Simulation summary

Sb₂SeTe₂ [C2/m, monoclinic], +0.5% biaxial strain in the (001) plane by PBEsol => unit-cell parameter a 19.93 Å, b lattice parameter 4.209 Å, unit-cell parameter c 7.217 Å, mass density 6.406 g/cc, nearest-neighbor distance averaged over all atoms 2.892 Å, minimum first-shell distance around Te 2.980 Å